Calculated properties

With SevenNet-l3i5 (machine-learned potential), we obtain for TiPtGe (P-6m2, no. 187) a heat of formation of -0.74 eV per atom.
Calculations on ordered In0.5Ga0.5P0.5As0.5 (P3m1, no. 156) with WC yield a heat of formation of -0.25 eV per atom.
Calculations on AgInAt4 (I-4) with DFT-PBEsol yield a heat of formation of -0.44 eV per atom.
Calculations on Ti6AgSb2 (P-62m, no. 189) with rMS-RPBEl yield a heat of formation of -0.30 eV per atom.